First-principles data

The recoil ejection of CuBr from the surface of copper (111) (clean starting surface, added bromine coverage 1.5 nm⁻²) (kick along the outward normal to the group CuBr as a whole with ligands that it shared with its neighbours, which has 9 Cu-Cu and 2 Br-Cu bonds to the surface and whose Cu lies 2.02 Å below the highest atom, 0.66 nm² cell at 0 K) was studied in r²SCAN, where its mean length of its Cu-Cu bonds to the surface (before the kick) equals 2.54 Å, its mean length of its Br-Cu bonds to the surface (before the kick) equals 2.50 Å, its Cu-Br bond length within the group (before the kick) equals 2.52 Å, its initial net Bader charge of the group equals -0.34 e, its q(Cu) of the kicked atom (Bader partitioning, before recoil) equals 0.10 e and its average net atomic charge (Bader) per Cu atom bonded to it before the recoil is applied equals 0.02 e.